According to DFT (PBEsol), SrAg₂Zn (R3̄m) has a density of states within about 0.2 eV of the Fermi level of 0.434 states/eV per atom, a mean Fermi velocity of 7.696 10⁵ m/s, a shear modulus (Hill average) of 20.88 GPa, a Young's modulus (Hill average) of 54.50 GPa, an elastic constant C11 of 100.2 GPa and an elastic constant C12 of 45.94 GPa.
At the optB86b-vdW level, a film, in (101) orientation, of platinum silicide (about 8 Å thick, with Co for the outermost Pt) shows a density of states within about 0.2 eV of the Fermi level of 0.576 states/eV per atom.
At the DFT-LDA level, the (100) surface of Ag4Cu (C2/m) (9.4 Å film) shows a density of states within about 0.2 eV of the Fermi level of 0.279 states/eV per atom.
According to OFR2, FeRhCu₂ (I4̄m2) has a density of states within about 0.2 eV of the Fermi level of 0.571 states/eV per atom, a mean Fermi velocity of 3.574 10⁵ m/s, a spin polarisation near the Fermi level of -29.60 % and a largest spin moment on one atom of 3.015 μB.
At the r2SCAN meta-GGA level, the (100) surface of Zr3TiN4 (I4/mmm) (4.5 Å film) (remark: doubtful) shows a density of states within about 0.2 eV of the Fermi level of 0.496 states/eV per atom.
According to r2SCAN+rVV10, the (10-10) surface of IrCo2NiGa4 (R-3m) (4.7 Å film) has a density of states within about 0.2 eV of the Fermi level of 0.445 states/eV per atom, a spin polarisation near the Fermi level of -18.12 % and a largest spin moment on one atom of 1.825 μB.
At the r2SCAN meta-GGA level, the (001) Pt₂NiCu₃ surface (I4₁/amd) (5.5 Å film) (remark: doubtful: the cells may be in different spin or electronic states, so their differences needn't come from the stated change) shows a density of states within about 0.2 eV of the Fermi level of 0.713 states/eV per atom.
At the HSE03 level, a film, in (100) orientation, of LaRhPdSbAs (about 9 Å thick (on the ordered crystal's own axes), with Cu for the outermost Rh) shows a density of states within about 0.2 eV of the Fermi level of 0.329 states/eV per atom.
At the HSEsol level, the (100) Ti₂NbGe₂ surface (P4/mbm) (6.8 Å film) shows a density of states within about 0.2 eV of the Fermi level of 0.554 states/eV per atom.
According to MS1, InSn₂Te₃ (P3̄m1) has a density of states within about 0.2 eV of the Fermi level of 0.396 states/eV per atom.
According to DFT (PBEsol), the (001) surface of Fe3Co2Pt4 (C2/m) (15.0 Å film) has a density of states within about 0.2 eV of the Fermi level of 0.837 states/eV per atom, a spin polarisation near the Fermi level of -46.40 % and a largest spin moment on one atom of 3.113 μB.
At the DFT (PBEsol) level, the (001) Zr₂VN₂ surface (C2/m) (11.0 Å film) shows a density of states within about 0.2 eV of the Fermi level of 0.638 states/eV per atom and a spin polarisation near the Fermi level of 32.32 %.